DFT results

According to PBEsol + SOC, La$_{5}$AsTe$_{4}$ (I4/mmm, tetragonal) has an ω$_{p}$ (E ∥ a) of 4.3 eV and a plasma frequency ω$_{p}$ along c of 3.5 eV. At the DFT (r2SCAN) level, SrPdSn$_{3}$ (I4mm, tetragonal) shows an unscreened plasma energy ħω_pl of 4.6 eV, a ⟨v_F²⟩^(1/2) of 0.79 ×10⁶ m/s, a total DOS at the Fermi level (both spins) of 0.34 per eV per atom, a λ$_{e}$-ph of 0.44, a transport e-ph coupling strength (λ$_{tr}$) of 0.44 and a λ$_{tr}$-weighted median phonon energy of 9.5 meV.